Calculated properties

r²SCAN-D4//PBE0-D3(BJ) predicts that the gas-phase reaction GaH2(NHMe) → GaH2 + NHMe (remark: not checked against measurements) has a BDE_298 of 342.0 kJ mol⁻¹.
PBE0-D3(BJ) predicts that the gas-phase reaction ZnCl(acac) → ZnCl + acac (acac: acetylacetonato) (remark: not checked against measurements) has a BDE_298 of 391.9 kJ mol⁻¹ and a reaction entropy ΔSr (298 K, 1 bar) of 188 J/(mol K).
ωB97M(2)//PBE0-D3(BJ) predicts that the gas-phase reaction Ir(EtCp)(chd) → Ir(chd) + EtCp (chd: 1,3-cyclohexadiene) (remark: not checked against measurements) has a BDE_298 of 560.1 kJ mol⁻¹.
ωB97M(2)//PBE0-D3(BJ) predicts that the gas-phase reaction BH2(tBu) → BH2 + tBu (remark: not checked against measurements) has a BDE_298 of 406.8 kJ mol⁻¹.
ωB97M(2)//PBE0-D3(BJ) gives the gas-phase reaction Fe(CO)4(NCMe) → Fe(CO)4 + MeCN (NCMe: acetonitrile) (remark: this method missed its lab check; far from the other functionals; a ground state's spin is unsure) a BDE_298 of 179.2 kJ mol⁻¹.
ωB97M(2)//PBE0-D3(BJ) predicts that the gas-phase reaction ZnH(OtBu) → Zn(OtBu) + H has a BDE_298 of 340.5 kJ mol⁻¹.
ωB97M(2)//PBE0-D3(BJ) gives the gas-phase reaction ZrCl3(NMe2) → ZrCl2(NMe2) + Cl (remark: not checked against measurements) a BDE_298 of 486.2 kJ mol⁻¹.
r²SCAN-D4//PBE0-D3(BJ) gives the gas-phase reaction TiCpCl3 → TiCl3 + Cp (remark: not checked against measurements) a BDE_298 of 314.2 kJ mol⁻¹.